Simulation summary

r2SCAN meta-GGA predicts that Zr₆PdN₄ (space group No. 63) has a colour CIELAB (L*) of 81, a colour CIELAB (a*) of -1, a colour CIELAB (b*) of 9 and a colour CIELAB (C*) of 9. r2SCAN+rVV10 predicts that Pb₂BaTe₃ (space group No. 71) has a nearest neighbours (Pb–Te) of 3.23 Å and a nearest neighbours (Ba–Te) of 3.34 Å. r2SCAN+rVV10 predicts that V₂Ra₃S₈ (space group No. 166) has an electron mass (in the ab plane) of 2.3 m_e and an electron mass (along c) of 2.3 m_e. r2SCAN meta-GGA gives Zn₂La₃Ge₂ (space group No. 71) an electrons per atom (filled shells, Ge 4s) of 1.4, a band centre from the Fermi level (filled shells, Ge 4s) of -8.29 eV, an electrons per atom (filled shells, Ge 4p) of 3.3 and a band centre from the Fermi level (filled shells, Ge 4p) of -1.96 eV. r2SCAN meta-GGA predicts that Sn₂Ti₆C (space group No. 164) has a wavelength (dip in reflectance) of 410 nm and a reflectance (dip in reflectance) of 41 %. r2SCAN meta-GGA predicts that Ga₂In₂La (space group No. 139) has a resistivity times mean free path along worst axis of 17.7 ×10⁻¹⁶ Ω m². r2SCAN meta-GGA predicts that Sn₂IrNi (space group No. 51) has an interband ε2 (0.5 eV) of 48, an interband ε2 (0.75 eV) of 42, an interband ε2 (1 eV) of 31, an interband ε2 (1.25 eV) of 23, an interband ε2 (1.5 eV) of 21 and an interband ε2 (2 eV) of 14. r2SCAN meta-GGA gives Ru₃Ti₂As₂ (space group No. 160) an electrons per atom (filled shells, As 4p) of 3.6 and a band centre from the valence band top (filled shells, As 4p) of -4.98 eV. r2SCAN meta-GGA predicts that Pd12Cu3Sn (space group P4/mmm) has a resistivity times mean free path along worst axis of 11.6 ×10⁻¹⁶ Ω m². r2SCAN meta-GGA predicts that Ga₃MgSr₂ (space group No. 69) has a nearest neighbours (Ga–Ga) of 2.59 Å, a nearest neighbours (Mg–Ga) of 2.75 Å, a nearest neighbours (Sr–Ga) of 3.36 Å and a nearest neighbours (Sr–Mg) of 3.41 Å. r2SCAN meta-GGA predicts that Nb₂ZrZnO₈ (space group No. 3) has an electrons per atom (filled shells, Zn 3d) of 9.9, a band centre from the valence band top (filled shells, Zn 3d) of -3.99 eV, an electrons per atom (filled shells, Zr 4d) of 1.7, a band centre from the valence band top (filled shells, Zr 4d) of -3.44 eV, an electrons per atom (filled shells, Nb 4d) of 2.5 and a band centre from the valence band top (filled shells, Nb 4d) of -3.60 eV. r2SCAN meta-GGA predicts that AlRhLu (space group No. 62) (remark: metallic, and in good metals electrons carry most of the heat) has an electronic thermal conductivity by Wiedemann Franz at 300 K of 19 W/(m K), a bulk over shear modulus of 3.08, a longitudinal sound speed of 4.37 km/s, a transverse sound speed of 2.08 km/s, a mean sound speed of 2.34 km/s, a Debye temperature of 265 K and a minimum lattice thermal conductivity of 0.69 W/(m K). HSE06 hybrid DFT gives CoNaS₂ (space group No. 164) a calculated least direct gap of 2.60 eV and a calculated band gap with spin-orbit coupling of 2.02 eV. r2SCAN meta-GGA gives magnesium aluminum oxide (MgAl₂O₄) (space group No. 160) an energy of formation of -3.25 eV/atom. In the lab, MgAl2O4 (spinel, Fd-3m) shows a formation enthalpy of -2288 kJ/mol (298 K). r2SCAN meta-GGA predicts that In₂Pt₉Rh (space group No. 123) has a net moment of 0.22 μB/atom. r2SCAN meta-GGA gives AuCoSe₂ (space group No. 166) an energy of formation of -0.26 eV/atom.